{"formula": "ordered Zr2.5Ti0.5Sn", "sg": "I4/mmm, tetragonal", "xc": "DFT (LDA)", "electronic DOS in a window of about ±0.2 eV centered on the Fermi energy [states/eV per atom]": 1.180}
{"formula": "TiCuAl2", "sg": "Fm-3m", "xc": "N12", "electronic DOS in a window of about ±0.2 eV centered on the Fermi energy [states/eV per atom]": 0.903, "average Fermi velocity [10⁵ m/s]": 2.749}
{"formula": "HfV2WN4", "sg": "Pmm2, orthorhombic", "xc": "r²SCAN+rVV10", "electronic DOS in a window of about ±0.2 eV centered on the Fermi energy [states/eV per atom]": 0.319}
{"formula": "MoRh3Ga2", "sg": "P4/mmm", "xc": "MS2", "electronic DOS in a window of about ±0.2 eV centered on the Fermi energy [states/eV per atom]": 0.471}
{"formula": "Au3Si", "sg": "I4/mcm, tetragonal", "case": "in the unit cell of Ir3Si", "xc": "DFT (LDA)", "electronic DOS in a window of about ±0.2 eV centered on the Fermi energy [states/eV per atom]": 0.363}
{"formula": "ordered Zr0.25Ti0.75Si", "sg": "Cm, monoclinic", "case": "uniaxially strained by +2% along [100]", "xc": "DFT-PBEsol", "electronic DOS in a window of about ±0.2 eV centered on the Fermi energy [states/eV per atom]": 0.373, "energy relative to the unstrained structure [meV per atom]": 2.997, "uniaxial stress (tension positive) [GPa]": 3.146}
{"formula": "Ti6Ga2N", "sg": "I4/mmm, tetragonal", "xc": "hybrid DFT (HSE06)", "electronic DOS in a window of about ±0.2 eV centered on the Fermi energy [states/eV per atom]": 0.622}
{"formula": "Sc3AgIn2", "sg": "P4/mmm, tetragonal", "xc": "PBEsol+SOC", "electronic DOS in a window of about ±0.2 eV centered on the Fermi energy [states/eV per atom]": 0.864}